Simulation summary

TaWSi4 (C2/m), neutral Si vacancy (V_Si) (next to 5 Si, 3 Ta and 2 W), periodic cell with 36 atoms
functional: r²SCAN
D(E) averaged from about 0.4 eV below to about 0.4 eV above EF: 0.297 states/eV per atom

MoAg (P21/m), Ti substituting for Mo, 1 in 16
functional: r²SCAN
D(E) averaged from about 0.4 eV below to about 0.4 eV above EF: 0.538 states/eV per atom

Li2RhGa (F-43m), Ir-on-Rh substitution (Ir_Rh), 1 in every 8 substituted
functional: r²SCAN
D(E) averaged from about 0.4 eV below to about 0.4 eV above EF: 0.306 states/eV per atom

TaNbMn4 (F-43m), neutral Mn-on-Nb antisite, 24-atom cell
functional: r²SCAN
D(E) averaged from about 0.4 eV below to about 0.4 eV above EF: 0.861 states/eV per atom
near-EF spin polarization: 39.01 %
largest single-site spin moment (m_max): 3.287 Bohr magnetons

VTiCN (R3m)
functional: r²SCAN+rVV10
D(E) averaged from about 0.4 eV below to about 0.4 eV above EF: 0.411 states/eV per atom

Hf3Co2Si3 (Cmcm)
functional: r²SCAN
D(E) averaged from about 0.4 eV below to about 0.4 eV above EF: 0.664 states/eV per atom

Ru2NiAl3 (Cmmm), biaxially strained by +0.75% in the (001) plane
functional: LDA (VWN)
remark: doubtful
D(E) averaged from about 0.4 eV below to about 0.4 eV above EF: 0.323 states/eV per atom

Sn2S2SeTe (P3m1), In substituting for Sn (next to 3 S and 3 Se), 1 in 8
functional: vdW-DF-C09
D(E) averaged from about 0.4 eV below to about 0.4 eV above EF: 0.306 states/eV per atom

HfNbTi2O8 (Pmmm), neutral O vacancy (V_O) (next to 2 Nb and 1 Ti), periodic cell with 36 atoms
functional: LDA
D(E) averaged from about 0.4 eV below to about 0.4 eV above EF: 0.298 states/eV per atom

BiNb2SbS4 (P-3m1), Br-on-S substitution (Br_S) (site 2 of 2), 1 in every 16 substituted
functional: GGA-PBEsol
remark: doubtful
D(E) averaged from about 0.4 eV below to about 0.4 eV above EF: 0.279 states/eV per atom

SnSTe (P3m1), Sb-on-Te substitution (Sb_Te) (site 2 of 2), 1 in every 8 substituted
functional: rev-vdW-DF2
D(E) averaged from about 0.4 eV below to about 0.4 eV above EF: 0.513 states/eV per atom

NbWS2Se2 (P-6m2), P-on-S substitution (P_S), 1 in every 8 substituted
functional: GFN1-xTB (tight binding)
D(E) averaged from about 0.4 eV below to about 0.4 eV above EF: 0.655 states/eV per atom

BaCu2As2 (I4/mmm)
functional: r²SCAN
D(E) averaged from about 0.4 eV below to about 0.4 eV above EF: 0.447 states/eV per atom

HgLi3 (Fm-3m)
functional: GGA-PBE
D(E) averaged from about 0.4 eV below to about 0.4 eV above EF: 0.427 states/eV per atom

CoCuInSb (Pmn2_1)
functional: GGA-PBE
D(E) averaged from about 0.4 eV below to about 0.4 eV above EF: 0.618 states/eV per atom

ordered Ta0.5Nb0.5S2 (P-6m2)
functional: PBE+D3(BJ)
remark: doubtful
D(E) averaged from about 0.4 eV below to about 0.4 eV above EF: 0.647 states/eV per atom

Mg3Sb2P4 (P-43m), neutral Sb vacancy (V_Sb) (site 2 of 2), periodic cell with 36 atoms
functional: GGA-PBEsol
D(E) averaged from about 0.4 eV below to about 0.4 eV above EF: 0.193 states/eV per atom

VMoCo4 (C2/m)
functional: GGA-PBE
D(E) averaged from about 0.4 eV below to about 0.4 eV above EF: 1.346 states/eV per atom
near-EF spin polarization: -33.93 %
largest single-site spin moment (m_max): 0.936 Bohr magnetons

Ta3Nb (Fm-3m), neutral Ta vacancy (next to 8 Ta), 32-atom cell
functional: GGA-PBEsol
D(E) averaged from about 0.4 eV below to about 0.4 eV above EF: 1.222 states/eV per atom

RuCoNiGe6 (P3m1), As-on-Ge substitution (As_Ge) (next to 1 Co, 6 Ge and 3 Ru), 1 in every 24 substituted
functional: optB88-vdW
D(E) averaged from about 0.4 eV below to about 0.4 eV above EF: 0.486 states/eV per atom

ordered Zr0.5Ti0.5C (R-3m), Mg-on-Ti substitution (Mg_Ti), 1 in every 7 substituted
functional: GGA-PBEsol
D(E) averaged from about 0.4 eV below to about 0.4 eV above EF: 0.258 states/eV per atom

HfTh3Pd12 (P-3m1), neutral Th vacancy (V_Th) (site 1 of 2), periodic cell with 32 atoms
functional: GGA-PBEsol
D(E) averaged from about 0.4 eV below to about 0.4 eV above EF: 0.302 states/eV per atom

Rh4SbAs (R-3m), P substituting for As, 25% P
functional: GGA-PBE
D(E) averaged from about 0.4 eV below to about 0.4 eV above EF: 0.415 states/eV per atom

InGaNAs (P3m1), neutral N vacancy (V_N), periodic cell with 36 atoms
functional: LDA
D(E) averaged from about 0.4 eV below to about 0.4 eV above EF: 0.163 states/eV per atom